Q: What does r2SCAN+rVV10 give for the reaction O-H* + HfCl4 → O-HfCl3* + HCl at a full inhibitor layer of (dimethylamino)trimethylsilane (bound by SiMe3(NMe2) + H* → SiC3H9* + C2H7N; 2.7 per nm²), less one molecule per cell, on amorphous Al2O3 with 7.2 OH per nm² (1.11 nm² cell) (remark: one patch of a glass that a learned potential made; the slab has a lower form)?
A: The transition-state H–Cl distance (reacting atoms) is 1.37 Å, the TS Hf···O distance, shorter reacting contact is 2.02 Å, the max of the two reacting Hf-O distances at the TS is 2.31 Å, the transition-state O–H distance (reacting atoms) is 1.52 Å and the transition-state Hf–Cl distance (reacting atoms) is 2.93 Å.

Task: estimate the r2SCAN+rVV10 result for the reaction O-H* + MoCl5 → O-MoCl4* + HCl at a full inhibitor layer of butylphosphonic acid (bound by BuPO3H2 + OH* → PC4H10O3* + H2O; 0.7 per nm²) on methylated a-SiO2 (SiOCH model) with 2.8 Si-CH3 and 1.4 OH per nm² (1.45 nm² cell) (remark: one patch of a glass that a learned potential made; the slab may have a lower form).
Answer: transition-state H–Cl distance (reacting atoms) 1.47 Å, transition-state Mo–O distance (reacting atoms) 2.01 Å, transition-state O–H distance (reacting atoms) 1.33 Å and transition-state Mo–Cl distance (reacting atoms) 2.64 Å